## YbNi$_{4}$B (P6/mmm, #191), $\mathrm{Pd_{Ni}}$ (6-fold site), substitution level 1/24
MACE-MPA-0 (machine-learned potential) results
substitution energy E$_{sub}$: -0.30 eV

## YPd5Si (P4/mmm), Au substituting for Pd (12-fold site), 1 in 20
r2SCAN+rVV10 results
substitution energy E$_{sub}$: 0.37 eV

## Hf3Fe8Sn (Cm), Cu substituting for Fe (site 2 of 4), 1 in 24
GAM results
remark: doubtful: it includes the strain energy of another functional's geometry
substitution energy E$_{sub}$: 0.89 eV

## AlB2-type ScB2 (P6/mmm), Ca substituting for Sc, 1 in 8
TM results
remark: doubtful: it includes the strain energy of another functional's geometry
substitution energy E$_{sub}$: 2.87 eV

## Y$_{2}$Zn$_{4}$GaAl$_{3}$ (P$\bar{4}$m2, #115), $\mathrm{Sn_{Ga}}$, substitution level 1/4
PBEsol results
substitution energy E$_{sub}$: 0.41 eV

## Sc$_{4}$AgZnGa$_{2}$ (R$\bar{3}$m, #166), $\mathrm{Ta_{Sc}}$ (8-fold site), substitution level 1/16
r2SCAN+D3(BJ) results
substitution energy E$_{sub}$: 1.74 eV

## Li4SrAs2 (R-3m), S substituting for As, 1 in 14
PBEsol results
substitution energy E$_{sub}$: -0.83 eV

## AgZn$_{2}$GaSe$_{4}$ (Pm, #6), $\mathrm{Br_{Se}}$ (next to 1 Ga and 3 Zn), substitution level 1/16
PET-OMat-S (machine-learned potential) results
substitution energy E$_{sub}$: 0.41 eV

## NiGaSn (F$\bar{4}$3m, #216), $\mathrm{In_{Ga}}$, substitution level 1/8
LDA results
remark: doubtful: it includes the strain energy of another functional's geometry
substitution energy E$_{sub}$: 0.33 eV

## rhombohedral perovskite lanthanum gallate, $\mathrm{Y_{La}}$, substitution level 1/6
MACE-MPA-0 (machine-learned potential) results
substitution energy E$_{sub}$: 0.30 eV

## NiAs-type cobalt monoantimonide, $\mathrm{Sn_{Sb}}$, substitution level 1/16
HSE06 results
substitution energy E$_{sub}$: 0.33 eV

## BaSrPtZn (R3m), K substituting for Sr, 1 in 7
r2SCAN results
substitution energy E$_{sub}$: 0.86 eV